compound  space group  system  method  remark  result
α-cristobalite SiO2(101) with 4.9 single silanols per nm²  -  Mo atom (in C10H23MoN3; bonded to 3 N, and to O of the surface) of the adsorbed product of the step O-Mo(NtBu)2(NMe2)* + O → O-Mo(NtBu)2(NMeCH2)* + OH (earlier: Mo(NtBu)2(NMe2)2 binds at O-H and loses NMe2 as HNMe2), coverage 0.61 per nm²  r2SCAN on r2SCAN+rVV10 geometries  the product may have lower forms  Bader charge of Mo (ground state) 2.12 e; Bader charge of Mo (with the core hole, counting its charge) 1.84 e; local spin moment of Mo (ground state) 0.59 μB; local spin moment of Mo (with the core hole) 0.69 μB; adsorbate's gain of Bader electrons with the core hole (which overstates the charge transfer) 0.21
amorphous InGaZnO4 (cooled at 3 K/ps)  -  In atom (neighbours O at 2.00, 2.01, 2.20, 2.21 and 2.39 Å; nearest metal Zn at 3.08 Å; 3.88 Å from the defect) at an O vacancy (charge +2; the missing O was bonded to 2 Ga and 1 Zn; nearest metals Ga at 1.9 Å, Ga at 2.0 Å, Zn at 2.7 Å, Zn at 2.8 Å and Zn at 3.2 Å)  DFT-r2SCAN  not checked against measurements; a learned potential made the glass; without the cell's charged background, about 0.2 eV higher per unit of positive charge; with the core hole its sign may differ  initial-state In 1s binding-energy shift (relative to its element's mean in the defect-free film) 0.25 eV; initial-state In 1s binding-energy shift (relative to the same atom without the defect) 0.74 eV
SiH2(NMe2)2 adsorbed on Ru(0001), with a full layer of H in fcc hollows  -  molecularly adsorbed at 0.99 per nm²  r2SCAN+rVV10  -  deformation energy of the surface 0.01 eV; deformation energy of the adsorbate 0.05 eV; interaction energy of the deformed adsorbate and surface -0.70 eV; nonlocal dispersion term of the adsorption energy -0.49 eV
silicon  -  substitutional Ni atom, charge-neutral  r2SCAN + T-matrix  not checked against measurements; the change in the bonds probably reaches beyond the atoms calculated; rough, as its electronic state depends on the k-points; rough, as an atom is too loosely held to be harmonic  resonant phonon-scattering frequency 1.2 THz
monoclinic hafnia  #14  B interstitial defect, charge 0, spin 1/2, about C1 symmetry, nucleus: O with 1 B at 1.50 Å and 3 Hf at 2.11 to 2.35 Å, 1.5 Å from the atom with the most spin  PBEsol on HSE06 geometries  this charge is never the stable one; the sign means little, as η is near 1  quadrupole coupling eQVzz/h of ¹⁷O -3.38 MHz